Hf₂S₂TeSe in P2/m, 2/2 SL by r2SCAN+D3(BJ) => average bond length from Se to its 3 closest atoms 2.667 Å, average bond length from Te to its 3 closest atoms 2.856 Å
ScTlSeS in P2₁/m, 2/2 SL by DFT-PBEsol => average bond length from Se to its 3 closest atoms 2.706 Å, average bond length from S to its 3 closest atoms 2.575 Å